First-principles data

| Compound | Space group | Case | Theory | Remark | Result |
|---|---|---|---|---|---|
| diamond cubic Si | Fd-3m | Te on Si's site next to interstitial C, net spin 0 μB at charge +2 and 1 μB at charge +1 | DD-r2SCAN | such values missed their lab check | E$_{em}$^vert (e⁻ capture, initial q = +2) 0.55 eV; vertical photoionization energy for hole emission from charge state +2 0.60 eV |
| wurtzite AlN | P63mc | Sb on N's site, net spin 2 μB at charge +2 and 1 μB at charge +1 | r2SCAN meta-GGA | the spin is unsure; such energies were too low in their lab check | E$_{em}$^vert (e⁻ capture, initial q = +2) 3.33 eV; vertical defect-to-conduction-band transition energy, initial charge +1 4.56 eV; E$_{em}$^vert (h⁺ capture, initial q = +1) 0.35 eV; vertical photoionization energy for hole emission from charge state +2 1.57 eV |
| HfZrO4 | Pc | Ta on Hf's site, net spin 2 μB at charge -1 and 1 μB at charge -2 | r2SCAN meta-GGA | one charge is never the lowest (negative U); the host also self-traps holes; such energies were too low in their lab check | E$_{em}$^vert (h⁺ capture, initial q = -2) 2.91 eV |
| InGaZnO4 | P2/m | Al on Ga's site next to interstitial O, with its cations ordered, net spin 1 μB at charge +1 and 0 μB at charge 0 | DD-r2SCAN | such values missed their lab check | E$_{em}$^vert (e⁻ capture, initial q = +1) 1.23 eV; vertical photoionization energy for hole emission from charge state +1 2.86 eV |
| monoclinic HfO2 | P21/c | Si on Hf's site next to a vacancy of O, on the O site with 3 Hf neighbours at a mean 2.08 Å, net spin 1 μB at charge +1 and 0 μB at charge 0, in a metastable form at charge +1 | HISS | one charge is never the lowest (negative U); such values missed their lab check | E$_{em}$^vert (e⁻ capture, initial q = +1) 0.88 eV; vertical defect-to-conduction-band transition energy, initial charge 0 4.13 eV |
| beta-gallium oxide | - | H–Fe defect pair (H$_\text{i}$–Fe$_\text{Ga}$), on the Ga site with 6 O neighbours at a mean 2.00 Å, net spin 5 μB at charge +1 and 4 μB at charge 0, in a metastable form at charge +1 | DD-r2SCAN | the host also self-traps holes; such values missed their lab check | E$_{em}$^vert (h⁺ capture, initial q = 0) 2.78 eV; vertical photoionization energy for hole emission from charge state +1 4.90 eV |
| cubic diamond (carbon) | - | Mg–Ge defect pair (MgC–GeC), net spin 1 μB at charge -1 and 0 μB at charge -2 | DD-r2SCAN | it has rearranged away from the named sites; the pair isn't bound at some charges; such values missed their lab check | E$_{em}$^vert (e⁻ capture, initial q = -1) 0.07 eV; vertical defect-to-conduction-band transition energy, initial charge -2 0.89 eV; E$_{em}$^vert (h⁺ capture, initial q = -2) 4.70 eV; vertical photoionization energy for hole emission from charge state -1 5.51 eV |
| α-quartz silica | - | Hf–F defect pair (HfSi–FO), net spin 1 μB at charge 0 and 0 μB at charge -1, in a metastable form at charge -1 | DD-r2SCAN | it has rearranged away from the named sites; one charge is never the lowest (negative U); such values missed their lab check | E$_{em}$^vert (e⁻ capture, initial q = 0) 1.98 eV; vertical defect-to-conduction-band transition energy, initial charge -1 6.14 eV; E$_{em}$^vert (h⁺ capture, initial q = -1) 4.44 eV; vertical photoionization energy for hole emission from charge state 0 8.60 eV |
| cubic zinc sulfide | - | Au-for-Zn substitution (AuZn), net spin 2 μB at charge +1 and 1 μB at charge 0 | HSE06 hybrid DFT | such energies were too low in their lab check | E$_{em}$^vert (e⁻ capture, initial q = +1) 2.90 eV; vertical defect-to-conduction-band transition energy, initial charge 0 3.35 eV; vertical photoionization energy for hole emission from charge state +1 0.48 eV |
| sapphire (alumina) | - | oxygen divacancy (VO–VO), net spin 1 μB at charge -1 and 0 μB at charge -2 | DD-r2SCAN | such values missed their lab check | E$_{em}$^vert (e⁻ capture, initial q = -1) 0.16 eV; vertical defect-to-conduction-band transition energy, initial charge -2 2.61 eV; E$_{em}$^vert (h⁺ capture, initial q = -2) 7.54 eV; vertical photoionization energy for hole emission from charge state -1 9.99 eV |
| bixbyite In2O3 | Ia-3 | Tc on In's site, on the In site with 6 O neighbours at a mean 2.19 Å, net spin 1 μB at charge +3 and 2 μB at charge +2 | DD-r2SCAN | such values missed their lab check | E$_{em}$^vert (e⁻ capture, initial q = +3) 1.38 eV; vertical defect-to-conduction-band transition energy, initial charge +2 3.46 eV |
| m-zirconia | - | Ba-for-Zr substitution (BaZr), net spin 2 μB at charge +2 and 1 μB at charge +1 | r2SCAN meta-GGA | the same atoms are lower as another defect; one charge would lose its carrier to a band; such energies were too low in their lab check | E$_{em}$^vert (e⁻ capture, initial q = +2) 3.24 eV |